r²SCAN+rVV10 gives triclinic Ba<sub>2</sub>GdAlTe<sub>5</sub> (space group P-1) a formation energy of -1.6 eV/atom.

r2SCAN predicts that rhombohedral Pd<sub>3</sub>AuSb<sub>8</sub> (space group R-3) has a formation energy of -0.3 eV/atom.

r²SCAN+rVV10 gives triclinic C<sub>14</sub>H<sub>14</sub>N<sub>2</sub>NiO<sub>5</sub>S<sub>2</sub> (space group P-1) a formation energy of -0.3 eV/atom.

r2SCAN gives Mg2NiZn (space group Imm2) a formation energy of -0.1 eV/atom.

r2SCAN gives hexagonal Hf<sub>6</sub>NiAl<sub>2</sub> (space group P-62m) a formation energy of -0.4 eV/atom.

r2SCAN predicts that monoclinic Na<sub>2</sub>TcCl<sub>2</sub>F<sub>4</sub> (space group C2/m) has a formation energy of -2.3 eV/atom.

r2SCAN predicts that orthorhombic Cu<sub>2</sub>Cr<sub>3</sub>NbS<sub>8</sub> (space group Pmna) has a formation energy of -1.0 eV/atom.

r2SCAN gives orthorhombic YMnSi<sub>2</sub> (space group Cmcm) a formation energy of -0.6 eV/atom.

r²SCAN+U+rVV10 gives monoclinic KMgFe<sub>2</sub>Cl<sub>8</sub> (space group C2/m) a formation energy of -1.5 eV/atom.

r²SCAN+rVV10 predicts that orthorhombic SrLaCuTe<sub>2</sub>Se (space group Cmcm) has a formation energy of -1.6 eV/atom.

r2SCAN predicts that DyCu4In (space group F-43m) has a formation energy of -0.3 eV/atom.

r2SCAN gives Zr4NbRh3 (space group P4/mmm) a formation energy of -0.6 eV/atom.